* CrO (P42/mmc, No. 131), under biaxial strain of +1.6% in the (001) plane, other dimensions fixed: PBEsol (remark: doubtful) hole effective mass (harmonic mean over directions) 6.129 m₀
* Ga4AlPAs4 (Cm, No. 8), under biaxial strain of +2.25% in the (001) plane, other dimensions fixed: PBEsol hole effective mass (harmonic mean over directions) 0.099 m₀, energy difference ΔE with respect to the unstrained lattice 11.51 meV atom⁻¹, average of the two in-plane principal stresses (tension taken as positive) 3.516 GPa
* HfZrTi2O8 (C222), +1.6% uniaxial strain along [001], other dimensions held: PBEsol (remark: doubtful) hole effective mass (harmonic mean over directions) 2.541 m₀
* Sc2GaAlO6 (R3), +3% biaxial strain in the (0001) plane: PBEsol hole effective mass (harmonic mean over directions) 1.051 m₀, energy difference ΔE with respect to the unstrained lattice 23.15 meV atom⁻¹, average of the two in-plane principal stresses (tension taken as positive) 11.90 GPa
* NaBaZrBiO6 (F-43m, No. 216), under biaxial strain of +2.4% in the (001) plane, other dimensions fixed: PBE (remark: doubtful) hole effective mass (harmonic mean over directions) 1.540 m₀
* Zr2S3Se, two-dimensional crystal, biaxially strained in plane by -0.8%: GFN1-xTB (tight binding) (remark: doubtful) hole effective mass (harmonic mean over directions) 3.608 m₀
* AlB3As4 (P-43m, No. 215): PBEsol hole effective mass (harmonic mean over directions) 0.222 m₀
* Ga4InN5 (R-3m, No. 166): r2SCAN (remark: doubtful) hole effective mass (harmonic mean over directions) 0.636 m₀
* MgZnTe2 (P3m1, No. 156), +2.4% equibiaxial strain in (0001): PBE+D3 hole effective mass (harmonic mean over directions) 0.308 m₀, energy difference ΔE with respect to the unstrained lattice 8.180 meV atom⁻¹, average of the two in-plane principal stresses (tension taken as positive) 1.746 GPa
* LiBiGe2O6 (P4/mmm): r2SCAN (remark: doubtful) hole effective mass (harmonic mean over directions) 1.347 m₀
* CsRbPb2Cl6 (P4/mmm): PBE hole effective mass (harmonic mean over directions) 0.176 m₀
* LaSnAlTiO6 (F-43m), +1% uniaxial strain along [111]: SCAN (remark: doubtful: the cell isn't fully relaxed) hole effective mass (harmonic mean over directions) 0.866 m₀, energy difference ΔE with respect to the unstrained lattice 1.058 meV atom⁻¹, uniaxial normal stress (compression negative) 3.205 GPa
* InCu7O4 (C2/m), -1% uniaxial strain along [001]: PBE hole effective mass (harmonic mean over directions) 1.429 m₀, energy difference ΔE with respect to the unstrained lattice 0.106 meV atom⁻¹, uniaxial normal stress (compression negative) -0.207 GPa
* α-LiGaO2, uniaxially strained by -1.2% along [11-20]: r2SCAN (remark: doubtful) hole effective mass (harmonic mean over directions) 1.257 m₀
* Li2NbBiO6 (R3, No. 146): PW91 hole effective mass (harmonic mean over directions) 2.255 m₀
* SnGeSeS3 (P1, No. 1): PBE (remark: doubtful) hole effective mass (harmonic mean over directions) 1.034 m₀